Calculated properties

In3AlSbP2As (#46) / PBEsol / energy of mixing ΔE_mix (reference states: In3AlP3As and In3AlSb3As, both in space group Amm2) 34.26 meV atom⁻¹